We ran BLYP on Mg2GeSe4 (#227) (at 3 GPa) and found that its V/N is 23.6 Å³/atom.
We ran rVV10 on ordered SnSSe0.5Te0.5 (#156) and found that its V/N is 26.8 Å³/atom.
When Ag2CdZrS4 (I-42m) is calculated with vdW-DF-C09, the V/N is 23.8 Å³/atom.
When Mo3Nb3Pt2 (#155) is calculated with r2SCAN, the V/N is 16.4 Å³/atom.
When SrRh2P2 (P3221) is calculated with HSE12s, the V/N is 18.1 Å³/atom.
When ZnIn2SiN4 (I-42m) is calculated with r2SCAN, the V/N is 12.7 Å³/atom.
When Hf2TiCN2 (#139) is calculated with r²SCAN-L, the V/N is 11.2 Å³/atom.
We ran SevenNet-0 (machine-learned potential) on CdAl4P4Te (#160) and found that its V/N is 23.0 Å³/atom.